Simulation summary

At the r²SCAN+rVV10 level, TlBr₂ (Pnna, no. 52) shows a Tl 6s orbital occupancy per atom of 1.6, a normalized first moment of the occupied Tl 6s projected density of states about the VBM of -4.09 eV, a Tl 6p orbital occupancy per atom of 1.1, a Br 4p orbital occupancy per atom of 5.3 and a normalized first moment of the occupied Br 4p projected density of states about the VBM of -1.44 eV.

According to hybrid DFT (HSE06), RbKH₂Cl₄ (I422, no. 97) has a calculated Eg^dir of 6.77 eV and a bandgap calculated with spin–orbit coupling (SOC) of 6.74 eV.

According to r²SCAN+rVV10, Ba₆Bi₂PSe (P2₁/c, no. 14) has a net spin magnetic moment including spin–orbit interaction of 0.96 μB per formula unit.

At the r²SCAN+U level, Na₂AgNiF₆ (P2₁/c, no. 14) shows a hole effective mass perpendicular to the ab plane of 0.87 mₑ, a hole effective mass along b of 3.4 mₑ and a hole eff. mass (a direction) of 4.0 mₑ.

At the DFT (r2SCAN) level, Ca2AgAl3 (P63/mmc) shows an electric field gradient (EFG) Vzz at calcium nuclei of 0.45 ×10²¹ V/m², a ηQ(Ca) of 0.00, a magnitude of the Ca quadrupole coupling constant of 0.448 MHz, a Ca NQR frequency ν_NQR (highest line) of 0.096 MHz, an electric field gradient (EFG) Vzz at silver nuclei of -0.54 ×10²¹ V/m² and a ηQ(Ag) of 0.00.

At the r²SCAN+rVV10 level, AgGa₅Te₈ (P4̄2m, no. 111) shows an Ag 4d orbital occupancy per atom of 9.9, a normalized first moment of the occupied Ag 4d projected density of states about the VBM of -3.98 eV, a Ga 4s orbital occupancy per atom of 1.2, a normalized first moment of the occupied Ga 4s projected density of states about the VBM of -7.44 eV, a Ga 4p orbital occupancy per atom of 1.9 and a Te 5s orbital occupancy per atom of 1.7.

At the DFT (r2SCAN) level, CaZn₂Si₂ (I4/mmm, no. 139) shows an electric field gradient (EFG) Vzz at calcium nuclei of 0.93 ×10²¹ V/m², a ηQ(Ca) of 0.00, a magnitude of the Ca quadrupole coupling constant of 0.917 MHz, a Ca NQR frequency ν_NQR (highest line) of 0.196 MHz, an electric field gradient (EFG) Vzz at zinc nuclei of -2.64 ×10²¹ V/m² and a ηQ(Zn) of 0.00.

According to r²SCAN+rVV10, La₆GeAs₃S₂ (C2/m, no. 12) has a ΔEf of -1.9 eV per atom.